Relaxed structures from a DFT study of these cases:
- a regular As-As bond with added NH near the interface of Al2O3 on As-terminated In0.5Ga0.5As(001)
- a regular As-As bond near the interface of Al2O3 on As-terminated In0.5Ga0.5As(001)

They can include metastable forms and reference structures, such as a clean host or a free molecule. Learned potentials proposed many of the starting structures, and made any amorphous part.

A periodic cell (Al58As56Ga24H5In24NO81, charge +1, net moment 1 μB), relaxed in HSE06:
249
Lattice="11.849 0 0 0 11.7451 0 -0.5169 -0.4714 31.2563" pbc="T T T"
As 0.914 0.691 0.237
As 4.149 4.686 0.208
As 7.977 2.071 0.27
As 8.119 7.718 0.279
As 10.642 4.773 0.39
H 5.254 5.708 0.431
As 0.646 6.445 0.504
As 3.462 9.293 0.639
As 9.604 9.66 0.655
In 11.802 2.711 1.568
In 5.793 8.69 1.55
Ga 2.65 11.418 1.597
In 5.718 2.885 1.677
Ga 9.003 5.878 1.847
Ga 8.531 11.711 1.751
Ga 2.618 5.673 1.897
In 11.691 8.556 1.879
As 4.114 1.245 2.996
As 10.097 1.335 3.112
As 7.384 4.355 3.096
As 4.196 7.144 3.167
As 7.259 10.123 3.204
As 1.419 4.064 3.289
As 1.395 10.073 3.288
As 10.145 7.219 3.496
Ga 8.691 2.773 4.564
In 5.658 11.606 4.625
Ga 2.855 2.657 4.653
In 5.72 5.657 4.666
Ga 2.81 8.582 4.656
Ga 8.661 8.68 4.745
In 11.593 11.55 4.651
In 11.722 5.586 4.762
As 1.436 1.214 6.101
As 7.327 1.293 6.062
As 4.191 4.128 6.134
As 10.038 4.161 6.143
As 1.462 7.119 6.147
As 7.309 7.14 6.134
As 4.133 10.091 6.124
As 10.059 10.099 6.179
In 5.776 2.699 7.624
In 11.693 2.696 7.551
Ga 2.814 5.624 7.556
Ga 8.691 5.67 7.59
In 5.735 8.621 7.576
In 11.68 8.581 7.595
Ga 2.767 11.516 7.614
Ga 8.679 11.573 7.559
As 10.091 1.234 9.011
As 1.43 4.18 9.013
As 4.18 7.088 9.006
As 7.34 10.083 9.027
As 4.164 1.231 9.087
As 7.346 4.197 9.087
As 10.071 7.12 9.075
As 1.418 10.039 9.092
Ga 2.791 2.744 10.496
Ga 8.753 2.693 10.466
In 11.667 5.599 10.497
In 5.72 5.657 10.539
Ga 2.83 8.522 10.471
Ga 8.685 8.62 10.506
In 5.765 11.492 10.541
In 11.644 11.522 10.522
As 1.394 1.302 11.935
As 1.481 7.027 11.922
As 7.409 1.236 11.954
As 10.114 4.085 11.974
As 4.146 4.18 12.039
As 7.313 7.14 11.986
As 4.211 9.945 11.959
As 10.038 10.077 12.008
Ga 2.809 11.51 13.221
Ga 8.69 5.582 13.303
In -0.123 8.536 13.262
In 5.834 2.701 13.397
Ga 8.725 -0.154 13.525
Ga 2.748 5.612 13.534
In -0.148 2.691 13.551
In 5.772 8.552 13.58
As 10.199 6.941 14.635
As 1.362 10.152 14.629
As 4.22 1.127 14.689
As 7.36 4.214 14.902
As 4.055 7.117 15.042
As 7.395 10.106 15
As 10.134 1.268 15.125
As 1.417 4.107 15.129
Ga 9.056 8.542 16.043
Ga 2.711 8.89 16.204
Ga 2.886 2.392 16.284
In 5.522 5.4 16.41
In -0.153 11.308 16.432
In 5.585 11.475 16.422
Ga 8.698 2.84 16.473
In 11.546 5.644 16.465
As 7.429 7.072 17.17
As 0.721 7.874 17.426
As 2.027 0.458 17.738
H 8.42 0.277 17.803
As 7.306 1.306 17.813
As 4.536 3.388 17.765
As 10.628 9.338 17.811
H 6.693 9.184 17.907
As 3.695 10.359 17.923
N 6.493 8.234 18.195
As 9.948 4.491 18.253
H 1.107 7.662 18.875
Al 2.988 4.006 19.415
O 1.385 4.704 19.747
O 9.634 -0.225 19.772
O 0.021 1.97 19.906
Al -0.175 3.765 19.869
Al 8.557 5.821 19.943
O 6.794 6.045 19.861
Al 6.805 7.974 19.977
Al 1.589 1.054 20.078
Al 7.467 1.809 20.246
O 6.887 9.746 20.291
O 4.583 0.417 20.365
O 2.749 2.479 20.448
O 8.723 7.579 20.421
Al 10.418 1.085 20.517
O 9.148 2.375 20.538
O 3.792 5.223 20.523
Al 8.344 10.739 20.567
Al 4.476 2.042 20.75
O 6.084 2.854 20.72
Al 5.687 10.962 20.845
Al 5.411 5.857 20.919
Al 2.102 5.885 21.038
O 7.193 0.263 21.08
O 5.371 7.62 21.15
O 1.151 -0.101 21.282
O 2.6 7.558 21.424
O 11.153 3.884 21.597
O 8.709 5.023 21.571
O 0.365 6.418 21.615
Al 9.82 8.288 21.68
O -0.32 8.926 21.858
O 9.13 9.917 21.912
Al 9.324 3.393 22.016
Al 4.059 8.418 22.072
O 4.703 10.126 22.106
O 10.536 0.797 22.294
O 6.205 5.196 22.412
Al 1.058 7.883 22.407
Al 0.639 10.435 22.379
O 4.345 2.755 22.466
Al 6.143 3.395 22.469
O 1.985 4.825 22.511
Al 0.177 5.02 22.649
O 7.775 2.629 22.652
Al 2.726 3.325 22.927
Al 7.903 5.946 22.92
O 9.262 7.206 23.002
O 1.941 9.432 23.029
Al 9.724 10.867 23.269
Al 11.41 1.916 23.354
O 1.243 2.507 23.366
O 5.872 0.818 23.746
O 10.09 3.065 23.678
Al 4.764 11.043 23.664
O 4.068 7.774 23.758
O 11.405 10.753 23.837
O 8.464 0.069 24.032
Al 7.468 1.531 24.01
O 1.205 7.357 24.111
O 3.531 0.58 24.186
O 7.067 7.106 24.238
O 6.076 3.215 24.311
O 11.442 5.209 24.338
O 8.293 4.904 24.386
O 6.116 10.093 24.428
Al 4.644 1.986 24.503
O 9.03 9.483 24.545
Al 8.786 7.756 24.638
Al 2.557 8.617 24.595
O 3.243 3.355 24.686
Al 5.374 7.234 24.805
Al 9.94 4.346 24.918
O 3.744 10.017 24.896
O -0.04 1.424 25.019
Al 7.706 10.505 25.004
Al 6.661 4.677 25.12
Al 1.497 2.405 25.276
O 5.1 5.532 25.298
Al 0.792 6.151 25.347
Al -0.142 -0.26 25.418
Al 3.01 -0.257 25.729
O 7.883 1.711 25.81
Al 3.598 4.675 25.876
O 2.446 5.935 25.962
O 9.569 7.015 25.964
Al 5.316 9.888 26.045
O 1.346 10.773 25.954
O 2.452 1.338 26.337
O 4.945 2.012 26.305
O 0.973 3.7 26.287
O 5.322 8.13 26.337
O 2.21 8.466 26.342
O 10.311 0.078 26.498
O 9.846 3.492 26.458
Al 9.513 1.706 26.614
O 7.112 10.283 26.635
Al 6.561 2.37 26.797
O 6.811 4.132 26.762
O 0.277 6.749 26.936
O 4.413 11.155 26.917
Al 10.56 7.592 27.272
O 11.135 9.287 27.286
Al 1.124 9.582 27.367
O 3.505 3.888 27.494
Al 2.129 7.011 27.506
Al 3.498 2.069 27.59
Al 1.11 3.684 28.019
Al 10.628 10.863 28.011
Al 5.202 7.644 28.068
Al 9.691 3.735 28.329
O 3.83 6.551 28.261
Al 7.699 10.038 28.294
O 9.376 1.96 28.379
Al 6.757 4.882 28.361
O 6.587 6.614 28.439
O 8.419 8.484 28.388
O 0.472 11.158 28.384
O 6.905 2.05 28.455
O 1.86 2.159 28.666
O 11.353 4.131 28.695
O 1.68 5.33 28.722
O 1.771 8.478 28.678
O 9.054 11.14 28.743
Al 4.757 11.249 28.683
O 8.462 4.943 28.767
O 4.706 9.185 28.795
O 4.464 1.366 28.938
O 10.335 6.783 28.856
Al 3.619 4.924 29.011
O 6.551 11.192 29.042
Al 8.439 6.882 29.121
Al 8.001 0.826 29.23
O 5.436 4.128 29.234
O 2.986 11.063 29.223
Al 1.555 0.476 29.383
Al -0.091 5.761 29.351
Al 3.063 9.296 29.603
Al 5.678 2.39 29.731
H 9.504 9.397 30.481

A periodic cell (Al58As56Ga24H5In24NO81, charge +1, net moment 1 μB), relaxed in HSE06:
249
Lattice="11.849 0 0 0 11.7451 0 -0.5169 -0.4714 31.2563" pbc="T T T"
As 0.914 0.711 0.21
As 4.158 4.71 0.223
As 7.963 2.055 0.258
As 8.1 7.722 0.269
As 10.63 4.8 0.407
H 5.26 5.734 0.448
As 0.638 6.466 0.513
As 3.439 9.311 0.641
As 9.573 9.667 0.665
In 11.788 2.723 1.564
In 5.766 8.706 1.562
Ga 2.628 11.44 1.597
In 5.698 2.909 1.686
Ga 8.507 -0.026 1.767
Ga 2.604 5.695 1.905
Ga 8.98 5.905 1.861
In 11.661 8.575 1.895
As 4.077 1.281 3.015
As 10.068 1.363 3.121
As 7.355 4.385 3.115
As 4.162 7.176 3.19
As 7.215 10.149 3.223
As 1.386 4.093 3.299
As 1.359 10.11 3.298
As 10.101 7.255 3.523
Ga 8.659 2.804 4.579
In 5.61 11.637 4.646
Ga 2.811 2.698 4.681
In 5.683 5.691 4.69
Ga 2.765 8.618 4.674
In 11.556 11.587 4.674
In 11.68 5.612 4.776
Ga 8.605 8.717 4.778
As 1.373 1.271 6.142
As 7.274 1.339 6.08
As 4.133 4.186 6.168
As 9.985 4.204 6.171
As 1.403 7.164 6.165
As 7.236 7.194 6.187
As 4.069 10.14 6.154
As 9.995 10.157 6.206
Ga 8.614 -0.112 7.596
In 11.625 2.748 7.607
In 5.722 2.751 7.642
Ga 2.746 5.684 7.594
Ga 8.628 5.711 7.623
In 11.607 8.624 7.605
In 5.647 8.679 7.639
Ga 2.703 11.568 7.648
As 4.097 1.305 9.113
As 9.999 1.307 9.078
As 7.275 4.244 9.13
As 1.354 4.256 9.065
As 4.06 7.165 9.081
As 10.003 7.171 9.101
As 1.312 10.103 9.112
As 7.257 10.164 9.076
Ga 2.729 2.818 10.53
Ga 2.662 8.594 10.54
Ga 8.602 8.669 10.519
In 5.709 -0.129 10.598
Ga 8.669 2.765 10.562
In 5.643 5.722 10.56
In 11.583 5.668 10.559
In 11.558 11.58 10.565
As 4.08 10.066 11.933
As 1.3 1.391 11.953
As 7.254 7.189 12.001
As 9.929 10.134 12.038
As 7.317 1.347 12.1
As 10.03 4.177 12.073
As 4.068 4.27 12.076
As 1.276 7.144 12.067
Ga 2.706 -0.131 13.241
Ga 8.616 5.679 13.418
In 5.773 2.899 13.54
Ga 2.632 5.682 13.549
In 5.639 8.639 13.461
In 11.442 8.59 13.477
Ga 8.652 -0.143 13.596
In -0.222 2.745 13.612
As 1.265 10.214 14.632
As 4.119 1.266 14.692
As 9.8 7.128 14.98
As 4.02 7.199 14.962
As 7.155 10.145 14.997
As 7.307 4.412 15.104
As 10.075 1.278 15.183
As 1.307 4.238 15.159
Ga 2.726 8.97 16.103
Ga 2.914 2.637 16.288
In 5.496 -0.123 16.407
Ga 8.105 8.36 16.407
Ga 8.689 2.895 16.543
In 11.415 5.759 16.525
In -0.065 11.452 16.492
In 5.565 5.839 16.592
H 5.775 8.382 17.139
As 0.985 7.799 17.444
N 6.439 7.713 17.534
H 8.35 0.243 17.715
As 2.106 0.651 17.725
As 4.643 3.618 17.704
As 7.285 1.324 17.798
As 3.645 10.458 17.861
As 9.983 4.416 18.257
As 9.341 9.086 18.313
As -0.233 9.648 18.467
H 1.699 7.346 18.7
Al 3.085 3.962 19.429
Al 6.46 7.917 19.43
O 9.76 -0.175 19.695
O 1.467 4.654 19.753
O 6.987 6.191 19.831
O 0.101 1.968 19.928
Al -0.105 3.753 19.869
Al 8.758 5.79 19.983
O 6.794 9.574 19.957
Al 1.656 1.046 20.096
Al 7.535 1.666 20.242
Al 8.483 10.49 20.214
O 9.514 7.293 20.291
O 4.653 0.326 20.378
O 2.856 2.435 20.45
Al 10.479 1.1 20.503
O 9.179 2.342 20.524
O 3.879 5.158 20.549
O 6.146 2.726 20.734
Al 5.773 10.832 20.739
Al 4.541 1.932 20.82
Al 5.507 5.841 20.844
O 5.219 7.592 20.802
O 7.319 0.027 20.901
Al 2.165 5.83 21.044
O 1.271 -0.1 21.319
O 2.634 7.509 21.396
O 11.191 3.866 21.585
O 8.721 4.941 21.577
O 0.434 6.38 21.637
Al 10.026 8.194 21.654
O 9.211 9.812 21.744
O -0.185 8.915 21.898
Al 9.37 3.337 22.011
Al 4.09 8.377 21.992
O 4.823 10.037 22.063
O 10.583 0.777 22.263
O 6.259 5.179 22.335
Al 1.148 7.842 22.407
Al 0.759 10.409 22.388
O 4.4 2.696 22.494
Al 6.211 3.361 22.451
O 2.035 4.771 22.514
O 7.831 2.565 22.644
Al 0.224 4.981 22.647
Al 2.776 3.279 22.94
Al 7.966 5.902 22.908
O 9.311 7.155 22.969
O 2.072 9.395 23.009
Al 9.768 10.825 23.103
Al 11.46 1.859 23.356
O 1.293 2.454 23.371
Al 4.849 10.989 23.614
O 5.943 0.78 23.708
O 10.15 3.026 23.67
O 4.165 7.722 23.687
O 11.447 10.739 23.779
O 8.543 0.016 23.965
Al 7.542 1.465 23.988
O 1.292 7.332 24.11
O 3.606 0.523 24.156
O 7.123 7.057 24.212
O 6.126 3.201 24.288
O -0.351 5.178 24.338
O 8.345 4.86 24.38
O 6.199 10.057 24.398
Al 4.707 1.946 24.467
O 9.101 9.432 24.456
Al 8.85 7.717 24.595
Al 2.653 8.575 24.575
O 3.29 3.314 24.691
Al 5.439 7.199 24.781
Al 9.995 4.308 24.907
O 3.834 9.968 24.869
O -0.006 1.379 25.026
Al 7.802 10.457 24.954
Al 6.716 4.641 25.122
Al 1.537 2.355 25.281
O 5.156 5.502 25.292
Al 0.849 6.128 25.334
Al -0.115 -0.321 25.379
Al 3.075 -0.309 25.695
O 7.943 1.657 25.784
Al 3.656 4.637 25.868
O 9.621 6.991 25.939
O 1.393 10.725 25.908
O 2.495 5.888 25.959
Al 5.402 9.858 26.012
O 2.511 1.281 26.317
O 5.004 1.965 26.274
O 1.012 3.644 26.295
O 5.385 8.098 26.318
O 2.294 8.432 26.327
O 9.892 3.454 26.447
O 10.352 0.023 26.481
Al 9.575 1.66 26.594
O 7.204 10.248 26.595
Al 6.618 2.319 26.771
O 6.858 4.083 26.759
O 0.332 6.726 26.92
O 4.477 11.102 26.895
Al 10.608 7.558 27.253
O 11.189 9.252 27.267
Al 1.181 9.546 27.336
O 3.567 3.85 27.484
Al 2.182 6.981 27.492
Al 3.551 2.03 27.563
Al 1.144 3.642 28.023
Al 10.685 10.826 27.997
Al 5.245 7.611 28.052
Al 9.73 3.696 28.309
O 3.875 6.513 28.251
Al 7.762 10.003 28.263
O 9.425 1.919 28.362
O 6.957 2.009 28.433
Al 6.794 4.837 28.358
O 6.628 6.572 28.425
O 8.467 8.445 28.372
O 0.531 11.123 28.361
O 1.913 2.123 28.65
O -0.462 4.091 28.707
O 1.717 5.287 28.723
O 1.818 8.446 28.659
O 9.112 11.101 28.739
Al 4.806 11.204 28.661
O 8.502 4.902 28.759
O 10.375 6.743 28.835
O 4.745 9.143 28.798
O 4.514 1.325 28.91
Al 3.658 4.886 29.004
O 6.606 11.15 29.01
Al 8.476 6.845 29.104
Al 8.049 0.787 29.216
O 5.476 4.087 29.242
O 3.034 11.034 29.209
Al 1.602 0.446 29.364
Al -0.056 5.725 29.354
Al 3.099 9.269 29.595
Al 5.728 2.342 29.707
H 9.473 9.426 30.496

A periodic cell (Al58As56Ga24H5In24NO81), relaxed in HSE06:
249
Lattice="11.849 0 0 0 11.7451 0 -0.5169 -0.4714 31.2563" pbc="T T T"
As 0.912 0.706 0.244
As 7.993 2.166 0.159
As 4.183 4.721 0.178
As 8.127 7.748 0.273
As 10.639 4.784 0.357
H 5.275 5.755 0.408
As 0.641 6.46 0.454
As 9.621 9.687 0.638
As 3.469 9.324 0.657
In 11.804 2.737 1.556
In 5.751 2.901 1.613
In 5.803 8.717 1.556
Ga 2.658 11.448 1.609
Ga 8.551 0.009 1.699
Ga 9.018 5.881 1.835
Ga 2.623 5.695 1.852
In 11.709 8.557 1.862
As 4.149 1.267 2.979
As 10.102 1.353 3.098
As 7.396 4.354 3.083
As 4.205 7.146 3.153
As 7.293 10.148 3.186
As 1.443 4.081 3.266
As 1.401 10.078 3.285
As 10.16 7.224 3.485
Ga 2.873 2.663 4.638
Ga 8.698 2.773 4.564
In 11.592 11.549 4.643
In 5.677 11.607 4.616
In 5.728 5.651 4.653
Ga 2.822 8.579 4.65
Ga 8.674 8.677 4.744
In 11.739 5.585 4.753
As 1.456 1.203 6.088
As 7.35 1.278 6.065
As 4.215 4.116 6.135
As 10.066 4.144 6.138
As 1.485 7.104 6.147
As 7.326 7.119 6.133
As 4.158 10.077 6.116
As 10.08 10.085 6.182
In 5.797 2.677 7.631
In 11.713 2.671 7.559
Ga 2.835 5.604 7.565
Ga 8.716 5.64 7.597
In 5.745 8.591 7.583
In 11.7 8.559 7.604
Ga 2.785 11.493 7.611
Ga 8.699 11.55 7.571
As 10.122 1.198 9.027
As 1.46 4.146 9.019
As 4.197 7.058 9.03
As 7.37 10.036 9.027
As 4.195 1.191 9.088
As 7.383 4.152 9.1
As 10.104 7.08 9.081
As 1.447 10.005 9.102
Ga 8.783 2.638 10.506
Ga 2.823 2.701 10.504
In -0.145 5.56 10.517
In 5.758 5.618 10.549
Ga 2.84 8.482 10.515
Ga 8.711 8.568 10.522
In 5.795 11.438 10.545
In 11.669 11.472 10.546
As 1.438 1.246 11.943
As 7.452 1.135 11.98
As 10.155 4.045 11.994
As 4.197 4.122 12.037
As 1.49 6.984 11.979
As 7.35 7.085 12.006
As 4.256 9.893 11.982
As 10.07 10.008 12.026
Ga 2.854 11.459 13.246
Ga 8.726 5.526 13.347
In 5.869 2.613 13.397
In -0.154 8.453 13.354
Ga 2.812 5.55 13.548
In -0.108 2.625 13.562
In 5.809 8.487 13.618
Ga 8.752 11.465 13.588
As 1.419 10.072 14.631
As 4.273 1.059 14.727
As 10.141 6.903 14.76
As 7.438 4.072 14.883
As 10.181 1.172 15.111
As 1.496 4.035 15.106
As 4.128 7.026 15.084
As 7.433 9.963 15.11
Ga 2.739 8.805 16.231
Ga 2.946 2.334 16.322
Ga 8.962 8.359 16.348
In 5.694 5.321 16.397
In -0.232 5.539 16.436
In -0.116 11.213 16.419
Ga 8.826 2.763 16.503
In 5.643 11.395 16.465
As 0.76 7.783 17.43
As 7.433 6.801 17.639
As 2.051 0.419 17.744
H 5.483 8.273 17.707
H 8.444 0.212 17.843
As 7.347 1.258 17.813
As 4.55 3.39 17.821
As 10.721 9.299 17.878
As 3.705 10.329 17.937
As 10.048 4.354 18.15
N 6.013 7.757 18.392
H 1.191 7.559 18.864
Al 3.008 4.09 19.438
Al 8.668 5.99 19.735
O 9.659 -0.3 19.796
O 0.08 1.925 19.85
Al -0.136 3.719 19.819
O 1.387 4.751 19.752
Al 1.657 1.062 20.081
Al 6.311 8.152 20.081
Al 7.502 1.79 20.24
O 9.568 7.395 20.16
O 4.618 0.501 20.293
O 6.832 9.789 20.299
Al 10.472 1.04 20.477
O 9.19 2.3 20.487
O 2.756 2.546 20.479
O 3.796 5.303 20.566
Al 8.361 10.706 20.613
Al 4.52 2.136 20.655
O 6.155 2.874 20.72
O 7.044 6.599 20.701
Al 5.67 11.059 20.882
Al 2.033 5.934 21.045
O 7.224 0.259 21.126
Al 5.309 6.038 21.159
O 5.002 7.78 21.248
O 1.285 -0.113 21.286
O 8.722 4.878 21.288
O 2.439 7.607 21.429
O 11.199 3.841 21.55
Al 9.965 8.186 21.591
O 0.284 6.414 21.72
Al 9.364 3.35 21.934
O -0.288 8.981 21.915
O 9.121 9.777 21.9
O 4.635 10.268 22.128
O 10.692 0.84 22.213
Al 3.732 8.643 22.181
O 4.378 2.763 22.44
Al 0.647 10.484 22.373
Al 6.176 3.352 22.491
O 2.002 4.867 22.506
O 6.141 5.163 22.489
Al 7.894 5.903 22.453
Al 0.988 7.878 22.47
O 7.815 2.581 22.64
Al 0.184 4.951 22.658
Al 2.748 3.343 22.852
O 9.074 7.214 22.873
O 2.02 9.468 22.994
Al 11.438 1.957 23.292
O 1.246 2.582 23.32
Al 9.666 10.491 23.399
O 10.114 3.096 23.628
Al 4.748 11.126 23.694
O 5.9 0.86 23.758
O 3.928 7.846 23.819
Al 7.564 1.416 23.94
O 11.367 10.697 23.856
O 8.482 -0.102 24.025
O 8.328 5.009 24.129
O 3.542 0.662 24.208
O 1.084 7.516 24.208
O 6.078 3.315 24.324
O 11.442 5.24 24.329
O 6.05 10.095 24.44
Al 4.665 2.079 24.484
O 6.898 6.957 24.522
O 3.207 3.38 24.647
Al 8.649 7.507 24.601
O 8.917 9.28 24.581
Al 2.485 8.703 24.672
Al 9.885 4.417 24.821
Al 6.63 4.976 24.904
Al 5.184 7.266 24.897
O 3.696 10.096 24.92
O -0.001 1.441 24.952
Al 7.65 10.395 25.023
Al 1.512 2.452 25.229
O 4.926 5.558 25.276
Al -0.148 -0.22 25.382
Al 0.703 6.228 25.381
Al 2.988 -0.18 25.742
O 7.928 1.748 25.7
Al 3.482 4.702 25.849
O 9.587 6.927 25.927
O 1.33 10.806 25.942
O 2.359 5.995 25.978
Al 5.247 9.937 26.068
O 2.43 1.394 26.347
O 4.94 2.114 26.284
O 0.977 3.723 26.268
O 9.819 3.566 26.378
O 5.18 8.199 26.394
O 2.189 8.523 26.41
O 10.316 0.138 26.457
Al 9.527 1.775 26.536
Al 6.592 2.573 26.574
O 6.86 4.339 26.581
O 7.055 10.268 26.649
O 4.384 11.228 26.934
O 0.225 6.804 27.003
Al 10.474 7.646 27.266
O 11.096 9.338 27.265
Al 1.088 9.632 27.395
O 3.434 3.935 27.486
Al 2.093 7.055 27.544
Al 3.51 2.122 27.567
Al 1.116 3.723 27.999
Al 10.61 10.928 27.973
Al 5.155 7.717 28.114
Al 9.675 3.811 28.235
Al 6.753 4.987 28.217
O 9.389 2.026 28.304
O 6.915 2.158 28.259
O 3.798 6.614 28.295
O 8.455 8.531 28.345
Al 7.689 10.08 28.292
O 6.57 6.712 28.432
O 0.451 11.206 28.378
O 11.334 4.191 28.635
Al 4.746 -0.422 28.692
O 1.844 2.202 28.678
O 8.439 5.004 28.707
O 1.665 5.38 28.715
O 1.733 8.542 28.726
O 9.033 11.207 28.687
O 4.69 9.264 28.844
O 4.476 1.437 28.922
O 10.292 6.836 28.863
Al 3.621 4.966 28.99
O 6.549 11.269 29.011
Al 7.986 0.927 29.096
O 5.446 4.211 29.115
Al 8.418 6.93 29.117
O 2.974 11.136 29.246
Al -0.107 5.825 29.273
Al 1.535 0.533 29.382
Al 5.74 2.48 29.585
Al 3.037 9.369 29.629
H 9.529 9.41 30.463
